Within r2SCAN meta-GGA, Ti₂Pd₂Zn₃ [C2/m, No. 12] is found to have an elastic constant (C11) of 221 GPa, an elastic constant (C12) of 108 GPa, an elastic constant (C13) of 57.9 GPa, an elastic constant (C22) of 260 GPa, an elastic constant (C23) of 70.8 GPa and an elastic constant (C33) of 205 GPa. Within r2SCAN meta-GGA, Sc5Pt4Si6 [Immm] is found to have an elastic constant (C44) of 90.1 GPa, an elastic constant (C55) of 77.6 GPa and an elastic constant (C66) of 92.4 GPa.